Calculated properties

monoclinic HfO2 (P21/c), hydrogen interstitial defect adjacent to a carbon-on-oxygen substitution (H(i)–C(O)), 4-coordinate O site, mean O–Hf bond length 2.20 Å, spin-only moments 1 μB (charge -2) and 0 μB (charge -3); DD-r²SCAN (remark: one charge is never the lowest (negative U); the pair isn't bound at some charges); triple acceptor level (2−/3−) above Ev 3.70 eV; triple acceptor level (2−/3−) below Ec 2.88 eV
Mn substituting for W adjacent to V_Se in free-standing monolayer 2H-WSe2; r²SCAN+rVV10 + SOC (remark: such values missed their lab check); double acceptor level (−/2−) above Ev 1.94 eV; double acceptor level (−/2−) below Ec -0.53 eV; ε(-1/-2) vs. vacuum -3.15 eV
4H-SiC (P63mc), palladium-on-silicon substitution (Pd(Si)), minimum-energy configuration at every charge state; HSE06 (remark: not checked against measurements); donor level (+/0) above Ev 1.01 eV; ∂(ε(+1/0) − E_VBM)/∂P 5 meV/GPa; d(EC − ET)/dp, +1/0 level -3 meV/GPa
2H-MoS2, indium-on-molybdenum substitution (In(Mo)); DD-RSH-CAM (remark: a lower state may be missing; this method missed its lab check); acceptor level (0/−) above Ev 0.43 eV; acceptor level (0/−) below Ec 1.03 eV; double acceptor level (−/2−) above Ev 1.01 eV; double acceptor level (−/2−) below Ec 0.45 eV
beta-Si3N4, hydrogen interstitial defect adjacent to an aluminum-on-silicon substitution (H(i)–Al(Si)), minimum-energy configuration at every charge state; r²SCAN (remark: the pair may not be bound; not checked against measurements); transition level (0/2−) above Ev 3.35 eV; ∂(ε(0/-2) − E_VBM)/∂P 10 meV/GPa; d(EC − ET)/dp, 0/-2 level 5 meV/GPa
diamond cubic Si (Fd-3m), interstitial N, net spin 1 μB at charge 0 and 0 μB at charge -1, in a metastable form at charge -1; r²SCAN (remark: one charge would lose its carrier to a band; this method missed its lab check); acceptor level (0/−) above Ev 0.79 eV; acceptor level (0/−) below Ec -0.01 eV
Sc_W in free-standing monolayer 2H-WS2; HSE06 (remark: such values missed their lab check); double acceptor level (−/2−) above Ev 2.11 eV; double acceptor level (−/2−) below Ec 0.25 eV; ε(-1/-2) vs. vacuum -4.00 eV
InGaZnO4 (P2/m), vacant oxygen site adjacent to a tin-on-indium substitution (Va(O)–Sn(In)), cation-ordered model, In site with 6 nearest-neighbour O averaging 2.19 Å, O site with 1 Ga and 3 In nearest neighbours averaging 2.15 Å, net spin moment 0 μB for charge +3 and 1 μB for charge +2, metastable structure for charge +2; HSE06 (remark: one charge is never the lowest (negative U); the pair isn't bound at some charges); triple donor level (3+/2+) above Ev 2.44 eV; triple donor level (3+/2+) below Ec 0.58 eV
HfZrO4 (P21), As on Hf's site, an ordered alloy; r²SCAN with HSE06 band edges (remark: the host's gap may be too narrow; this method missed its lab check); transition level (+/−) above Ev 2.46 eV; transition level (+/−) below Ec 3.25 eV